First-principles data

bare Mo(110) versus amorphous Si3N4 with 4.3 NH2 and 4.3 NH per nm², initial uptake of MoCl5 after the inhibitor trichloro(propyl)silane (100 Pa; a full layer wherever it stays), precursor at 10 Pa
functional: transition-state theory on optB88-vdW//r2SCAN+rVV10 (no better than guessing on published processes)
remark: r2SCAN+rVV10 missed its lab check on sticking probabilities; first steps on ideal surfaces, not a film's selectivity; one patch of a glass that a learned potential made; the limits are for a further step that takes 1 s or no time; the slab has a lower form; this approach missed its lab check on selectivity; uptake on Mo(110) is rough; uptake on Si3N4 is rough
minimum log10 ratio of the uptake rate on Mo(110) to that on Si$_3$N$_4$ at 250 °C: 14.8
upper estimate of log10 of the uptake rate on Mo(110) relative to Si$_3$N$_4$ at 250 °C: 17.1